Formula, Symmetry, Functional, Shear modulus (Hill average) [GPa], Young's modulus (Hill average) [GPa], Elastic constant C11 [GPa], Elastic constant C12 [GPa], Elastic constant C13 [GPa], Elastic constant C33 [GPa]
rhombohedral CdHg2ZnTe4, "R3m, no. 160", MACE-MPA-0 (machine-learned potential), 14.17, 37.60, 58.85, 26.65, 22.05, 66.85